formula; symmetry; functional; result
Ca4NpN4; C2/m; r²SCAN; "energy above hull (E_hull) 24 meV per atom; crystal binding energy relative to isolated atoms 4.79 eV per atom; crystallographic density Dx 4.94 g cm⁻³; heat of formation with spin-orbit effects included -1.273 eV per atom"
La2NiAu; Pmn21; r²SCAN; "real part of the dielectric function at 633 nm -6.6; imaginary part of the dielectric constant at a wavelength of 633 nm 19"